Calculated properties

According to r²SCAN, the neutral B vacancy (VB) in Ga7BN8 (Cm) (B-rich) has a formation energy before geometry optimization of 9.10 eV and a total moment difference (final − initial) of 3 μB. At the r²SCAN level, the neutral Au vacancy (VAu) in InAu3Ba6 (P21/m) (site 2e at 0.34 0.25 0.92, Au-rich) shows a formation energy before geometry optimization of 1.56 eV. At the r²SCAN level, a neutral Ge vacancy in SrCo2Ge2 (I4/mmm) (Ge-rich) shows a formation energy before geometry optimization of 3.15 eV and a total moment difference (final − initial) of 0.0 μB. According to r2SCAN+rVV10, the neutral O vacancy (VO) in C20H20F6O4PS12 (P-1) (site 2i at 0.24 0.56 0.17, O-rich) has a formation energy before geometry optimization of 4.16 eV. According to r²SCAN, the neutral Ba vacancy (VBa) in AgBaF6 (P-1) (Ba-rich) has a formation energy before geometry optimization of 14.39 eV and a total moment difference (final − initial) of 0.0 μB. According to r²SCAN, a neutral As vacancy in Sc5As4Te (Immm) (site 4j at 0.5 0 0.1, As-rich) has a formation energy before geometry optimization of 4.02 eV and a total moment difference (final − initial) of 0.0 μB. According to r²SCAN, a neutral Ni vacancy in Ni2HfSb (P63/mmc) (Ni-rich) has a formation energy before geometry optimization of 0.91 eV and a total moment difference (final − initial) of 0.0 μB. According to r²SCAN, a neutral La vacancy in LaRu2Si2 (I4/mmm) (La-rich) has a formation energy before geometry optimization of 5.06 eV and a total moment difference (final − initial) of 0.0 μB. At the r²SCAN level, a neutral O vacancy in N-Nb2O5 (C2/m) (site 4i at 0.05 0 0.65, O-rich) shows a formation energy before geometry optimization of 6.12 eV and a total moment difference (final − initial) of 0.0 μB. According to r²SCAN, the neutral vanadium vacancy (Vac_V) in V2Ca2O7 (C2/m) (V-rich) has a formation energy before geometry optimization of 17.43 eV and a total moment difference (final − initial) of 1 μB. At the r2SCAN+rVV10 level, the neutral Ga vacancy (VGa) in Ga2SiTe (I-42d) (Ga-rich) shows a formation energy before geometry optimization of 3.00 eV. According to r²SCAN, the neutral O vacancy (VO) in BiYO4 (P2/c) (site 4g at 0.24 0.06 0.57, O-rich) has a formation energy before geometry optimization of 2.40 eV and a total moment difference (final − initial) of 0.0 μB. At the r²SCAN level, the neutral Ga vacancy (VGa) in Ga2Pd2La (P4/nmm) (site 2c at 0.25 0.25 0.88, Ga-rich) shows a formation energy before geometry optimization of 2.12 eV and a total moment difference (final − initial) of 0.0 μB. According to r2SCAN+rVV10, the neutral Cd vacancy (VCd) in GaCdSbS (R3m) (Cd-rich) has a formation energy before geometry optimization of 2.43 eV and a total moment difference (final − initial) of 0.0 μB. At the r²SCAN level, the neutral C vacancy (VC) in moissanite-6H (SiC) (site 2b at 1/3 2/3 0.04, C-rich) (remark: may be in an excited spin state) shows a formation energy before geometry optimization of 5.19 eV. At the r²SCAN level, the neutral Nb vacancy (VNb) in Nb10C7 (C2/m) (site 8j at 0.25 0.1 0.24, Nb-rich) shows a formation energy before geometry optimization of 4.25 eV and a total moment difference (final − initial) of 0.0 μB. According to r²SCAN, the neutral P vacancy (VP) in enargite-type Cu3PSe4 (P-rich) has a formation energy before geometry optimization of 2.41 eV. At the r²SCAN level, the neutral Se vacancy (VSe) in Zn3MgSe4 (I-42m) (Se-rich) shows a formation energy before geometry optimization of 4.63 eV and a total moment difference (final − initial) of 0.0 μB. According to r²SCAN, the neutral Ge vacancy (VGe) in L12 Ni3Ge (Pm-3m) (Ge-rich) has a formation energy before geometry optimization of 3.04 eV. At the r²SCAN level, the neutral O vacancy (VO) in BaNbP2O8 (C2/m) (site 4i at 0.31 0 0.89, O-rich) shows a formation energy before geometry optimization of 4.92 eV and a total moment difference (final − initial) of 0.0 μB. At the r2SCAN+rVV10 level, a neutral C vacancy in C7H17EuO11 (P-1) (site 2i at 0.28 0.61 0.2, C-rich) shows a formation energy before geometry optimization of 8.14 eV and a total moment difference (final − initial) of 0.0 μB. According to r²SCAN, the neutral In vacancy (VIn) in InCo2Y (Pmma) (In-rich) has a formation energy before geometry optimization of 1.97 eV and a total moment difference (final − initial) of 0.3 μB. At the r²SCAN level, a neutral Rb vacancy in CsRb2SiF7 (P4/mbm) (Rb-rich) shows a formation energy before geometry optimization of 6.23 eV. At the r2SCAN+rVV10 level, the neutral As vacancy (VAs) in Sn4As3 (R-3m) (site 3a at 0 0 0, As-rich) shows a formation energy before geometry optimization of 1.47 eV.